ωB97X-D3(BJ) predicts that gaseous GeCl⁻ (triplet, anion of: chlorogermylidyne radical) has a germanium–chlorine distance of 2.341 angstrom.

RPBE//rev-vdW-DF2 predicts that an adlayer of SiF on Ni-terminated δ-Ni2Si(100) (axes b < a < c) (1.05 nm² cell) (remark: not checked against measurements; the surface itself rearranges; at best metastable in rev-vdW-DF2) has a ΔEf per adsorbate at θ = 15.3 nm⁻² (ref. HF(g), SiH4(g), H2(g)) of -0.59 eV.

r2SCAN+rVV10 gives the band of the bend of OH bonded to Ru and Si (one mode per cell) at the reacting site after the step O-H* + Ru(EtCp)(dmpd) → O-Ru(EtCp)* + Hdmpd (dmpd = 2,4-dimethylpentadienyl) on α-cristobalite SiO2(101) with 4.9 single silanols per nm² (1.6 nm² cell) (remark: such values missed their lab check in r2SCAN+rVV10; the product may have lower forms) a ν̃_harm of 968 cm-1.

r2SCAN-D4//ωB97X-D3(BJ) gives the gas-phase dissociative electron attachment e⁻ + Ru(allyl)Br(CO) → Ru(allyl)(CO)⁻ + Br (remark: not checked against measurements; a ground state's spin is unsure) a 0 K thermochemical limit for the reaction of 2.58 eV.

PBEsol gives the Σ5 (310)[001] symmetric tilt coincidence-site-lattice boundary in CsCl-type NiAl with Ru occupying the Al site (1 solute atom per 0.78 nm²) (remark: not checked against measurements) a Rice-Wang change in work of separation per solute atom, solute left in its as-cleaved position (negative if embrittling) of 0.63 eV.

RPBE//rev-vdW-DF2 gives the reaction cyclo[CH(SiCl)CHCHCHCH]* → (Cp)* + SiCl* on Co/Si-terminated CoSi2(110) (remark: not checked against measurements) a ΔrE for separately adsorbed species of -0.50 eV.

r2SCAN gives paolovite (SnPd2) (geometry optimized at the r²SCAN level, axis convention b < a < c) a (ρ₀λ)_a, constant mean free path of 13.8 ×10⁻¹⁶ Ω m², a ρ₀λ product along b (constant mean free path approximation) of 12.0 ×10⁻¹⁶ Ω m², a ρ₀λ product along c (constant mean free path approximation) of 17.8 ×10⁻¹⁶ Ω m² and a ρλ product (constant mean free path, from the direction-averaged conductivity) of 14.1 ×10⁻¹⁶ Ω m².

PBEsol + Boltzmann transport with a constant mean free path gives IrGa2 intermetallic (space group Cmcm, orthorhombic) (relaxed using the r2SCAN functional, a the shortest axis and b the longest) (remark: the same calculation in r2SCAN missed its lab check; the mean Hall coefficient's sign depends on the scattering that is assumed; so anisotropic that a polycrystal's value can lie far from the mean) a low-field ordinary Hall constant at 295 K for a field applied along the a direction (positive if hole-like) of -4.93 ×10⁻¹⁰ m³/C, an ordinary Hall coefficient for B ∥ b and ωcτ ≪ 1 at 295 K (RH < 0 for electrons) of 2.66 ×10⁻¹⁰ m³/C, an initial slope dρ_H/dB of the ordinary Hall resistivity at 295 K for B ∥ c (negative if electron-like) of 2.40 ×10⁻¹⁰ m³/C and a 295 K ordinary Hall coeff. (low field, avg. over directions, − for electrons, + for holes) of 0.044 ×10⁻¹⁰ m³/C.

RPBE on rescaled rev-vdW-DF2 geometries predicts that the Si-terminated IrSi(011) slab with one Ti atom substituted for Si in its uppermost atomic plane (indexed with b < a < c) (remark: the same calculation in rev-vdW-DF2 missed its lab check on pure metals) has an energy to replace one silicon atom with titanium using the elemental solids as reservoirs of 0.29 eV.

B2GP-PLYP-D3(BJ)//ωB97X-D3(BJ) predicts that the gas-phase dissociative ionization e⁻ + MgCl(OSiMe3) → MgCl⁺ + OSiMe3 + 2 e⁻ (remark: not checked against measurements) has a 0 K thermochemical limit for the reaction of 12.74 eV.

transition-state theory on rev-vdW-DF2//r2SCAN+rVV10 (no better than guessing on published processes) predicts that the initial uptake of HfCl4 after the inhibitor (dimethylamino)dimethyl(octyl)silane (100 Pa; a full layer wherever it stays) on adsorbate-free W(110) against non-crystalline Si3N4 with 4.3 NH2 and 4.3 NH per square nanometre (precursor partial pressure 10 Pa) (remark: this method missed its lab check on sticking probabilities; first steps on ideal surfaces, not a film's selectivity; one patch of a glass that a learned potential made; the limits are for a further step that takes 1 s or no time; the slab has a lower form; this approach missed its lab check on selectivity; uptake on Si3N4 may be too high; uptake on W(110) is rough) has a lower limit of log10 of the uptake-rate ratio W(110)/Si3N4 at 350 °C of -8.2 and an upper bound of log_10(r_W(110)/r_Si3N4), r = uptake rate, at 350 °C of -6.4.

LAK on r2SCAN geometries predicts that an O atom (of a hydroxyl; neighbours Zn at 2.04 Å (which has 4 O), In at 2.15 Å (6 O), In at 2.18 Å (6 O); H at 1.023 Å; 1.02 Å from the defect) at interstitial H (charge -1; as a hydroxyl; nearest metals In at 2.4 Å, Zn at 2.6 Å, In at 2.8 Å, In at 2.8 Å and In at 3.1 Å) in amorphous indium gallium zinc oxide with an atomic ratio of In:Ga:Zn = 4:1:1 (remark: such values missed their lab check; a learned potential made the glass; metals trap two of the electrons, and in HSE06 such forms are almost never as stable as charge +1; includes a lasting rearrangement of the glass) has an oxygen-17 quadrupolar coupling C_Q of -3.86 MHz and an electric field gradient asymmetry parameter of 0.46.